formula	case	theory	remark	radius of the largest empty sphere between nuclei at 18% strain [angstrom]	largest lateral slip between neighbouring atoms at 18% strain [angstrom]
Σ3 (55-1)/(117)[1-10] asymmetric tilt grain boundary in fcc Cu	pulled along its normal at 0 K with the lateral lattice held, 53-site bicrystal 2.5 Å across at its narrowest with boundaries 13 Å apart, 450 eV cutoff, strain counted from the clean bicrystal's length	r²SCAN	not fully relaxed	3.5	2.2